With r2SCAN+rVV10, we obtain for the reaction MoO2Cl* + H2 → MoHOCl(OH)* on amorphous HfO2 with 6.7 OH per nm², carrying the product of O-H* + MoO2Cl2 → O-MoO2Cl* + HCl (1.19 nm² cell) (remark: one patch of a glass that a learned potential made) a H-O distance at the transition state (a bond that the reaction forms) of 1.23 Å, a Mo-H distance at the transition state (a bond that the reaction forms) of 1.90 Å, a H-H distance at the transition state (a bond that the reaction breaks) of 1.12 Å and a lower bound on the transition state's imaginary frequency of 1465 cm-1.